Crystal, Space group, Method, Remark, Result
Ta3W5C7, P4/mmm, r2SCAN, -, crystallographic density Dx 15.44 g/cm^3; decomposition energy ΔEd (compound minus competing phases) 191 meV/atom; cohesive energy (E_coh) 7.98 eV/atom; electronic density of states at the Fermi level N(EF) 0.35 per eV per atom
Ge2SiO6, P42/mnm, r2SCAN, -, E_form -2.16 eV/atom
TmPdGa2, "Cmcm, No. 63", PBE, 4f moments left out, net magnetic moment μ 0.00 μB/atom
Ta5B3, "I4/mcm, No. 140", PBE, -, crystallographic density Dx 14.65 g/cm^3; decomposition energy ΔEd (compound minus competing phases) 113 meV/atom; cohesive energy (E_coh) 7.95 eV/atom; electronic density of states at the Fermi level N(EF) 0.59 per eV per atom
CsPdPtSe3, C2/m, r²SCAN+rVV10, -, net magnetic moment μ 0.00 μB/atom
AcCdInO4, "Pmc2_1, No. 26", r2SCAN, -, E_form -2.22 eV/atom
MgCuSi, "Pnma, No. 62", r2SCAN, -, calculated band gap Eg 0.00 eV
TiNb2MoN4, "R-3m, No. 166", PBE, -, E_form -1.06 eV/atom